Calculated properties

Al2AsBiCs2H2 (P3m1, No. 156) (periodic 1/1 multilayer) was studied in r2SCAN, where its m_e* equals 0.17 mₑ.
Within PBEsol, OY4 (C2/c, No. 15) is found to have an electronic density of states near the Fermi level (within about 0.4 eV) of 1.182 states/eV per atom.
MoN2 (P-6m2) was studied in HSE06, where its theoretical band gap E_g equals 1.29 eV.
Br6CdCs2Mn (P-3m1, No. 164) (periodic 1/1 multilayer) was studied in DD-r²SCANH, where its net magnetic moment μ equals 0.50 Bohr magnetons per atom.
Within MS2, Hf2Fe3As2 (R3m) (remark: doubtful: it includes the strain energy of another functional's geometry) is found to have a ΔH_f of -0.42 eV per atom.
Within mBEEF, C3N6Y2 (C2/m, No. 12) (remark: doubtful: it includes the strain energy of another functional's geometry) is found to have a ΔH_f of -0.98 eV per atom.
A15 Mo3Ge (Pm-3n) was studied in r2SCAN, where its ΔH_f equals -0.16 eV per atom. As measured, it has a formation enthalpy of -21 kJ/mol.
A two-dimensional structure of STeW (bilayer, one layer rotated by 180°, S directly above W) was studied in LDA (remark: doubtful), where its work function Φ equals 3.13 eV.
RbSScSe (Pm, No. 6) (periodic 1/1 multilayer) was studied in PET-OMAD-S (machine-learned potential), where its G_H equals 26.35 GPa, its Young's modulus (Voigt–Reuss–Hill average) equals 66.03 GPa, its Poisson's ratio (Hill) equals 0.253, its isotropic aggregate V_P equals 4.467 km/s, its polycrystalline shear wave velocity equals 2.568 km/s and its Debye temperature from elastic constants equals 290.1 K.
At2Cd (I-42d, No. 122) was studied in r²SCAN+SOC, where its atomic volume equals 46.6 Å3/atom.
Se2Si (Ibam, No. 72) was studied in LDA, where its theoretical band gap E_g equals 1.80 eV. When Se2Si (phase not stated) is measured, the band gap is 2.4 eV.
Within HSE06, BaSrGaNbO6 (R-3m) (2 + 2 superlattice) is found to have a ρ_calc of 6.357 g/cm^3, a mean distance to the closest neighbouring atom of 2.144 Å, a unit cell dimension a of 5.634 Å, a c of 27.57 Å, a mean separation ⟨d⟩ between barium and its 12 closest neighbors of 2.829 Å and a mean separation ⟨d⟩ between strontium and its 12 closest neighbors of 2.803 Å.
Co2TeSeS2 (Pm) (1 + 1 superlattice) was studied in r2SCAN (remark: doubtful: the cells may be in different spin or electronic states, so their differences needn't come from the stated change), where its electronic density of states near the Fermi level (within about 0.4 eV) equals 0.690 states/eV per atom.
NbIr3 (Pm-3m) was studied in optPBE-vdW, where its electronic density of states near the Fermi level (within about 0.4 eV) equals 0.461 states/eV per atom.
Within HSE06, MgN3PZn (Cm, No. 8) (periodic 1/1 multilayer) is found to have a mean separation ⟨d⟩ between zinc and its 4 closest neighbors of 2.063 Å and a mean separation ⟨d⟩ between magnesium and its 4 closest neighbors of 2.070 Å.
Within PBEsol, NbW5 (C2/m) is found to have an electronic density of states near the Fermi level (within about 0.4 eV) of 0.415 states/eV per atom.
CdNb2Zr (P4_2/mmc, No. 131) was studied in HISS, where its electronic density of states near the Fermi level (within about 0.4 eV) equals 0.843 states/eV per atom.
BCCoSc (Pmm2, No. 25) (periodic 3/3 multilayer) was studied in HISS, where its atomic volume equals 10.8 Å3/atom.
As2Cu2SSe (P2_1/c, No. 14) (periodic 2/2 multilayer) was studied in AM05 (remark: doubtful: it includes the strain energy of another functional's geometry), where its ΔH_f equals -0.05 eV per atom.
Within LDA, MoO2 (R3m) is found to have a theoretical band gap E_g of 0.52 eV.
Bi2Ga2SSe (P2/m, No. 10) (periodic 2/2 multilayer) was studied in HSE06+D3, where its theoretical band gap E_g equals 0.77 eV.
Al4CuIr (P4/mmm, No. 123) (periodic 1/1 multilayer) was studied in PBEsol, where its atomic volume equals 16.4 Å3/atom.
Li4ReS6W (R-3, No. 148) (periodic 1/1 multilayer) was studied in PET-OMat-S (machine-learned potential), where its ΔH_f equals -0.76 eV per atom.
CaNb2O6Sr (P4/mmm, No. 123) (periodic 1/1 multilayer) was studied in r2SCAN, where its ΔH_f equals -3.03 eV per atom.
Within r2SCAN, ScAgCuIn (F-43m) is found to have a ΔH_f of -0.32 eV per atom.
2H-Ag was studied in PET-MAD-S 1.6 (machine-learned potential), where its bulk modulus K equals 82 GPa. In the lab, Ag (Fm-3m) shows a bulk modulus of 105 GPa.
Within PET-OMat-S (machine-learned potential), Co2GaMo (I4/mmm, No. 139) is found to have a G_H of 67.82 GPa, a Young's modulus (Voigt–Reuss–Hill average) of 183.4 GPa, a single-crystal elastic constant C11 of 260.0 GPa, a single-crystal elastic constant C12 of 184.5 GPa, a single-crystal elastic constant C13 of 169.7 GPa and a single-crystal elastic constant C33 of 289.7 GPa.
NdReGe (P4/nmm) was studied in TM, where its degree of spin polarisation around E_F equals 40.29 % and its highest spin magnetic moment among all atomic sites equals 2.987 μB.
Within r2SCAN, InKO2 (P6_3/mmc, No. 194) is found to have an atomic volume of 14.5 Å3/atom.
Within HSE06, Ta4MoWFe2 (P4/mmm) (1 + 1 superlattice) (remark: doubtful: it includes the strain energy of another functional's geometry) is found to have a ΔH_f of 0.00 eV per atom.
chalcopyrite As2GeMg was studied in r2SCAN, where its atomic volume equals 24.6 Å3/atom.
Within PBEsol, Li2ReS3 (R-3c, No. 167) is found to have a ΔH_f of -0.79 eV per atom.